With DFT-PBEsol, we obtain for cadmium replacing indium (CdIn) in zincblende InP in F-43m (net charge -1 e) a cadmium–phosphorus distance for the 4 closest phosphorus neighbors of 2.54 Å and a Cd–P bond-stretching force constant (4 nearest P neighbours) of 4.4 eV/Å².